DFT results

When cubic Ca3PN(110)/cubic ZrOS(110) is calculated with r²SCAN+rVV10 with HSE06 band edges, the valence band offset ΔE_v (positive if lower in the substrate) is 2.86 eV and the conduction band offset ΔE_c (positive if lower in the substrate) is 0.99 eV. When cubic Si(110)/tetragonal ZnSnP2(110) is calculated with HSE06 (remark: not checked against measurements), the valence band offset ΔE_v (positive if lower in the substrate) is 0.07 eV and the conduction band offset ΔE_c (positive if lower in the substrate) is -0.53 eV. When cubic BN(110)/orthorhombic CaB2O4(101) is calculated with r²SCAN+rVV10 with HSE06 band edges, the valence band offset ΔE_v (positive if lower in the substrate) is 1.01 eV and the conduction band offset ΔE_c (positive if lower in the substrate) is -0.42 eV. When tetragonal MgGeAs2(101)/tetragonal CuInSe2(101), coincidence cell 2 is calculated with r²SCAN+rVV10 with HSE06 band edges (remark: this method missed its lab check), the valence band offset ΔE_v (positive if lower in the substrate) is 0.50 eV and the conduction band offset ΔE_c (positive if lower in the substrate) is 1.27 eV. When tetragonal AlGaAs2(100) [zincblende (110)]/hexagonal CdS(11-20) is calculated with r²SCAN+rVV10 with HSE06 band edges, the valence band offset ΔE_v (positive if lower in the substrate) is 1.09 eV and the conduction band offset ΔE_c (positive if lower in the substrate) is 0.65 eV. When I-42d CdSiAs2(110) on I-42d MgSiAs2(110) is calculated with r²SCAN+rVV10 (remark: not checked against measurements), the valence band offset ΔE_v (positive if lower in the substrate) is 0.37 eV and the conduction band offset ΔE_c (positive if lower in the substrate) is 0.04 eV. We ran r²SCAN+rVV10 with HSE06 band edges on C2/m Sb2AsS2(20-1) on R3m BaTiO3(11-20) and found that its valence band offset ΔE_v (positive if lower in the substrate) is 3.17 eV and its conduction band offset ΔE_c (positive if lower in the substrate) is 0.11 eV. We ran r²SCAN+rVV10 on tetragonal InGaP2(112) [zincblende (110)]/tetragonal InGaAs2(112) [zincblende (110)], coincidence cell 2 (remark: not checked against measurements) and found that its valence band offset ΔE_v (positive if lower in the substrate) is -0.44 eV and its conduction band offset ΔE_c (positive if lower in the substrate) is 0.71 eV. When I23 Bi12GeO20(100) on Pbca HfO2(001) is calculated with r²SCAN+rVV10 with HSE06 band edges, the valence band offset ΔE_v (positive if lower in the substrate) is 1.10 eV. When cubic AgBr(100)/cubic CsHgF3(100) is calculated with r²SCAN+rVV10 with HSE06 band edges, the valence band offset ΔE_v (positive if lower in the substrate) is 0.90 eV and the conduction band offset ΔE_c (positive if lower in the substrate) is 0.51 eV. We ran r²SCAN+rVV10 with HSE06 band edges on monoclinic Ba3As14(001)/tetragonal Zr3GeO8(001) and found that its valence band offset ΔE_v (positive if lower in the substrate) is 3.25 eV and its conduction band offset ΔE_c (positive if lower in the substrate) is -0.70 eV. We ran r²SCAN+rVV10 with HSE06 band edges on orthorhombic YFeO3(001)/tetragonal BaSrTi2O6(100) [perovskite (110)] and found that its valence band offset ΔE_v (positive if lower in the substrate) is 0.72 eV and its conduction band offset ΔE_c (positive if lower in the substrate) is 1.05 eV.